Calculated properties

hexagonal ZnS
functional: DFT-PBEsol
unit cell dimension a: 3.783 Å
cell parameter along the c axis: 6.211 Å
calculated density: 4.203 g/cm3
average distance from each atom to its closest neighbor: 2.320 Å
min. Zn–1NN distance: 2.320 Å
longest Zn–neighbour distance in the first coordination sphere: 2.324 Å
measured: a = 3.81, c = 6.26 Å (wurtzite), density = 4.09 g/cm³ (wurtzite 2H, X-ray density)